Within rev-vdW-DF2, W3 cluster on H-terminated Si(111) (one H per top Si atom) (most stable isomer identified, with any surface reaction) (remark: the same calculation in r2SCAN+rVV10 missed its lab check; it reacts with the surface, and a lower structure may well be missing) is found to have an energy gain per atom on clustering of isolated adatoms (positive if clustering is favourable) of 0.75 eV, a per-atom energy with the bulk metal as zero of 2.70 eV and an average energy per atom needed to remove all atoms of the cluster from the surface to vacuum as free atoms of 6.03 eV. A Ga atom (bonded to 4 O at 1.82 to 1.88 Å) in InGaZnO4 with an amorphous structure (non-defective cell, melt-quench realization 3) was studied in HSE06 on r2SCAN geometries (remark: such values missed their lab check; a learned potential made the glass; the sign means little, as η is near 1), where its gallium-71 quadrupolar coupling C_Q equals -10.5 MHz. Within r2SCAN-D4//ωB97X-D3(BJ), the gas-phase dissociative electron attachment e⁻ + WHF2 → WF2⁻ + H (remark: not checked against measurements; a ground state's spin is unsure) is found to have a thermochemical reaction threshold ΔE(0 K) of 1.86 eV. Sr-doped polar orthorhombic ZrO2 (Pca2₁) with Sr on 3.12% of cation sites and charge-compensating vacancies on 1.56% of O sites (in-plane lattice fixed to the polar phase's (111) plane at -3% biaxial strain, most stable orientation of this phase, one Zr31SrO63 special quasirandom structure) was studied in HSE06 on r2SCAN+rVV10 geometries (remark: not checked against measurements), where its relative energy with respect to the ferroelectric Pca2_1 film equals -0.4 meV per formula unit. A C atom (in a molecule with no bond to the surface; bonded to 2 H, N and C; one of 2 alike) of intact adsorbed SiMe3(NEt2) on amorphous SiO2 with a surface OH density of 4.1 nm⁻² (adsorbed at an areal density of 0.69/nm²) was studied in r2SCAN on r2SCAN+rVV10 geometries (remark: one small patch, and a learned potential made the glass; the surface is metastable, as it has a lower form; at best metastable, as a reacted form is lower), where its ground-state QTAIM charge of C equals 0.38 e, its net Bader charge of the core-ionized carbon atom, core-hole charge included equals -0.77 e, its screening electrons gained by the adsorbate with the core hole (Bader count, which overstates charge transfer) equals 0.06 and its range of initial-state C 1s core-level shifts among like atoms (max − min) equals 0.22 eV. Within r2SCAN with HSE06 band edges, Cu on Hf's site in monoclinic HfO2 in P21/c (with the pure elements as reservoirs) (remark: not checked against measurements) is found to have a formation energy with the Fermi level at midgap of 9.49 eV and a defect charge state q (EF at midgap) of -2 e. A Ga atom (neighbours O at 1.84, 1.85 and 1.93 Å; nearest metal Zn at 2.97 Å; 1.85 Å from the defect) with the most spin in its sphere at an O vacancy (charge +1; the missing O was bonded to 2 Ga and 2 Zn; nearest metals Ga at 1.9 Å, Zn at 2.4 Å, Zn at 2.4 Å, Ga at 2.7 Å and Ga at 3.5 Å) in amorphous mixed oxide of indium, gallium and zinc in the atomic proportions 1:3:6 was studied in LAK on r2SCAN geometries (remark: not checked against measurements; a learned potential made the glass; the isotropic part lacks core polarization; this form is never the stable one in HSE06), where its isotropic component of the ⁶⁹Ga hyperfine coupling tensor equals 2627 MHz, its ⁶⁹Ga principal hyperfine coupling (smallest in magnitude) equals 2550 MHz, its ⁶⁹Ga hyperfine principal value (intermediate in magnitude) equals 2551 MHz and its largest-magnitude ⁶⁹Ga A-tensor principal component equals 2782 MHz. Within LAK on r2SCAN geometries, an In atom (bonded to 5 O at 2.07 to 2.32 Å) (the lower in coupling of 2 such) in amorphous indium gallium oxide with an atomic In:Ga ratio of 3:1 (non-defective cell, melt-quench realization 4) (remark: such values missed their lab check, which had only other elements; a learned potential made the glass) is found to have a C_Q (e²qQ/h) of ¹¹⁵In of -205 MHz. Bis(tert-butylimido)bis(dimethylamido)molybdenum adsorbed on clean Ru(0001) (supercell area of 1.57 nm²) was studied in transition-state theory on rev-vdW-DF2//r2SCAN+rVV10 (remark: this method missed its lab check on desorption), where its Ea(molecular desorption, 250 °C) in the Arrhenius rate law equals 3.40 eV, its log10(k_des/s⁻¹) for molecular desorption at 150 °C equals -16.6, its log10(k_des/s⁻¹) for molecular desorption at 250 °C equals -8.8, its log10(k_des/s⁻¹) for molecular desorption at 350 °C equals -3.6 and its log10(k_des/s⁻¹) for molecular desorption at 450 °C equals 0.1. Within PBEsol on HSE06 geometries, N on O's site next to Si on In's site in bixbyite In2O3 in Ia-3 (charge +3, spin 1/2, on the In site with 6 O at a mean 2.19 Å, about C1 symmetry, nucleus: In with 5 O at 2.12 to 2.15 Å, 3.0 Å from the atom with the most spin) is found to have a NQCC of ¹¹⁵In of 231 MHz and a net unpaired spin inside the atomic Voronoi polyhedron of 0.002 electrons. one Ni atom on defect-free freestanding single-layer 1H-NbS2 was studied in rev-vdW-DF2 (remark: not checked against measurements), where its penetration barrier through the sheet from the landing site equals 2.43 eV. Chlorotrimethylsilane adsorbed on clean Mo(110) (supercell area of 1.12 nm²) was studied in r2SCAN+rVV10, where its μ_cell(after adsorption) − μ_cell(before adsorption), positive for the positive end outward equals 0.71 e Å, its work function change upon adsorption equals -1.16 eV, its zero-point energy correction to the adsorption energy equals -0.02 eV and its adsorption entropy from harmonic vibrational frequencies at 250 °C and 1 bar equals -146 J/(mol K).